We ran HSE06 on famatinite Cu₃SbS₄ [No. 121] and found that its computed bandgap energy is 0.43 eV. When Cu3SbS4 (I-42m) is measured, the band gap is 0.74 eV (famatinite, 298 K). We ran HSE06 on trigonal Mg₃In₂Te₄ [No. 164] and found that its computed bandgap energy is 0.97 eV. We ran HSEsol on triclinic Mg₂₃Sb₂Se₁₅S₈ [No. 1] and found that its computed bandgap energy is 1.69 eV. When orthorhombic Ba₂CaPd₃O₆ [No. 69] is calculated with HSE06, the computed bandgap energy is 3.03 eV. We ran DD-r2SCANH with spin-orbit coupling on CuInSi4P4 [P1] and found that its computed bandgap energy is 1.36 eV. We ran HSE06 on monoclinic CoReO₄ [No. 12] and found that its computed bandgap energy is 1.89 eV. When monoclinic Sc₂SiO₅ [No. 14] is calculated with HSE06, the computed bandgap energy is 5.98 eV. When Gd2CrMo2O12 [Pba2] is calculated with r2SCAN, the computed bandgap energy is 2.95 eV.